We ran DFT-r2SCAN on TiRhPtCu in F-43m and found that its bare intraband plasma frequency ħω_p is 3.56 eV, its position of the lowest plasmon resonance is 23.55 eV, its fraction of incident sunlight absorbed by an opaque specimen is 40 %, its luminous transmittance T_lum for a 10 nm thin film is 15 % and its mean imaginary part of the interband dielectric function from 800 to 2500 nm is 49.